Calculated properties

MACE-MPA-0 (machine-learned potential) predicts that eta-AuSn4 (Ccce) (+3% uniaxial strain along [100]) has an E_strain of 2.580 meV/atom and a uniaxial tensile stress (negative in compression) of 1.040 GPa.

r2SCAN gives SrCa2SSe2 (Immm) (-3.6% biaxial strain in the (001) plane) an E_strain of 25.43 meV/atom and an average in-plane stress (σ_xx + σ_yy)/2 (tensile > 0) of -4.470 GPa.

r2SCAN+D3(BJ) predicts that BSe (R3̄m) ((0001) plane strained biaxially by -1%) has an E_strain of 3.043 meV/atom and an average in-plane stress (σ_xx + σ_yy)/2 (tensile > 0) of -3.027 GPa.

PBEsol gives CaMg₃Se₄ (calcium magnesium selenide) (Cm) (uniaxial strain ∥ [010]: -2.4%) an E_strain of 1.659 meV/atom and a uniaxial tensile stress (negative in compression) of -0.793 GPa.

PET-MAD-S 1.6 (machine-learned potential) gives ZnSiAs2 (R3m) (-1% biaxial strain in the (11-20) plane) an E_strain of 1.843 meV/atom and an average in-plane stress (σ_xx + σ_yy)/2 (tensile > 0) of -1.373 GPa.

PET-OMat-S (machine-learned potential) predicts that ThSi2-type YSi₂ (I4₁/amd) ((110) plane strained biaxially by -1.5%) has an E_strain of 4.473 meV/atom and an average in-plane stress (σ_xx + σ_yy)/2 (tensile > 0) of -2.518 GPa.

r2SCAN gives Mg3Zn2O5 (I4/mmm) (+1.8% shear strain between [001] and [100]) an E_strain of 1.208 meV/atom and a shear stress component of 2.278 GPa.

PET-OMat-S (machine-learned potential) predicts that RhTeS₂ (C2/m) ((001) plane strained biaxially by +0.8%) has an E_strain of 1.153 meV/atom and an average in-plane stress (σ_xx + σ_yy)/2 (tensile > 0) of 1.016 GPa.

PBEsol predicts that ordered PbSe₀.₂Te₀.₈ (C2/m) (biaxially strained by +3% in the (010) plane, cell otherwise fixed) has an E_strain of 18.23 meV/atom and an average in-plane stress (σ_xx + σ_yy)/2 (tensile > 0) of 2.805 GPa.

PBEsol predicts that alpha′-Ag₃In (shear strain of +5.4% between the [110] and [001] directions) (remark: doubtful) has an E_strain of 4.181 meV/atom.

HSE06 gives Ga₃AlN₃Sb (Cm) (biaxially strained by +2.4% in the (001) plane, cell otherwise fixed) an E_strain of 15.41 meV/atom and an average in-plane stress (σ_xx + σ_yy)/2 (tensile > 0) of 6.756 GPa.

PBEsol gives AlB₄N₅ (I4̄m2) (under uniaxial strain of +2% in the [110] direction, other dimensions fixed) an E_strain of 4.772 meV/atom and a uniaxial tensile stress (negative in compression) of 11.83 GPa.

r2SCAN predicts that SrLi2GeS2Se2 (C2) (-2% biaxial strain in the (001) plane) has an E_strain of 5.118 meV/atom and an average in-plane stress (σ_xx + σ_yy)/2 (tensile > 0) of -1.840 GPa.

r2SCAN predicts that altaite (PbTe) (uniaxial strain ∥ [110]: +0.75%) has an E_strain of 0.295 meV/atom and a uniaxial tensile stress (negative in compression) of 0.363 GPa.

PET-OMat-S+D3(BJ) (machine-learned potential) predicts that chalcopyrite ZnGeP2 (I-42d) (-0.5% biaxial strain in the (001) plane) has an E_strain of 0.391 meV/atom and an average in-plane stress (σ_xx + σ_yy)/2 (tensile > 0) of -0.658 GPa.

PBEsol gives Mg₂Zn₂S₃Te (Amm2) (under uniaxial strain of -3.6% in the [010] direction, other dimensions fixed) an E_strain of 9.463 meV/atom and a uniaxial tensile stress (negative in compression) of -3.727 GPa.

PBEsol predicts that wurtzite BP (uniaxial strain ∥ [0001]: +1.6%) has an E_strain of 4.045 meV/atom and a uniaxial tensile stress (negative in compression) of 7.059 GPa.

rVV10 gives ordered In₀.₅Ga₀.₅S (R3m) (uniaxial strain ∥ [0001]: -0.5%) an E_strain of 0.071 meV/atom and a uniaxial tensile stress (negative in compression) of -0.186 GPa.

rVV10 predicts that CaClI (C2/m) (+3% uniaxial strain along [001], other dimensions held) has an E_strain of 3.246 meV/atom and a uniaxial tensile stress (negative in compression) of 1.001 GPa.

r2SCAN predicts that Ag2ZnSiS4 (I-4) (+1.6% uniaxial strain along [110], other dimensions held) has an E_strain of 1.707 meV/atom and a uniaxial tensile stress (negative in compression) of 1.621 GPa.

PBEsol predicts that In₂Ga₃As₄Sb (R3m) ((0001) plane strained biaxially by +1%) has an E_strain of 1.885 meV/atom and an average in-plane stress (σ_xx + σ_yy)/2 (tensile > 0) of 1.144 GPa.

rSCAN gives GaAlBP₃ (P3m1) ((0001) plane strained biaxially by +1.5%) an E_strain of 5.031 meV/atom and an average in-plane stress (σ_xx + σ_yy)/2 (tensile > 0) of 3.054 GPa.

SevenNet-0 (machine-learned potential) predicts that wurtzite ZnSe (P63mc) (+3.6% shear strain between [11-20] and [1-100]) has an E_strain of 2.035 meV/atom and a shear stress component of 0.764 GPa.

r2SCAN+D4 gives Ba₂HgO₂Br₂ (C2/m) (uniaxial strain ∥ [001]: -1.2%) an E_strain of 0.512 meV/atom and a uniaxial tensile stress (negative in compression) of -0.525 GPa.